Computed values

aniline adsorbed on amorphous SiO2 with 4.1 Si-CH3 per nm², molecular adsorption, coverage 0.69 nm⁻² by r2SCAN+rVV10 (remark: one small patch, and a learned potential made the glass) -> substrate deformation energy E_def,sub 0.03 eV, distortion energy of the adsorbate, E_dist,ads 0.01 eV, interaction energy between the distorted adsorbate and distorted surface -0.87 eV, non-local van der Waals contribution to the adsorption energy -0.50 eV
SiH3Cl on fluorinated α-Al2O3(0001) with 15.3 bridging F/nm², molecular adsorption, coverage 0.73 nm⁻² by r2SCAN+rVV10 -> substrate deformation energy E_def,sub 0.00 eV, distortion energy of the adsorbate, E_dist,ads 0.00 eV, interaction energy between the distorted adsorbate and distorted surface -0.23 eV, non-local van der Waals contribution to the adsorption energy -0.16 eV, change in zero-point energy upon adsorption 0.02 eV, highest harmonic vibrational frequency of the adsorbate 2263 cm^-1
AlMe2Cl adsorbed on fluorinated hexagonal La2O3(0001), with 15.0 F per nm², coverage 0.83 per nm², intact by r2SCAN+rVV10 (remark: one of several forms of this termination; the surface is metastable, as it has a lower form) -> substrate deformation energy E_def,sub 0.36 eV, distortion energy of the adsorbate, E_dist,ads 0.37 eV, interaction energy between the distorted adsorbate and distorted surface -2.49 eV, non-local van der Waals contribution to the adsorption energy -0.37 eV
HCHO/Ge(100)-p(2×2), clean surface with buckled dimers, molecular adsorption, coverage 0.78 nm⁻² by r2SCAN+rVV10 -> substrate deformation energy E_def,sub 0.52 eV, distortion energy of the adsorbate, E_dist,ads 2.13 eV, interaction energy between the distorted adsorbate and distorted surface -4.05 eV, non-local van der Waals contribution to the adsorption energy -0.15 eV, change in zero-point energy upon adsorption 0.10 eV, highest harmonic vibrational frequency of the adsorbate 3063 cm^-1